formula  system  functional  remark  ⁷¹Ga quadrupole coupling constant (C_Q) [MHz]
low-density amorphous InGaZnO₄ (5.53 g/cm³)  Ga atom (bonded to 4 O at 1.77 to 1.89 Å), defect-free quenched configuration #3  HSE06 on r²SCAN geometries  such values missed their lab check; a learned potential made the glass  -23.5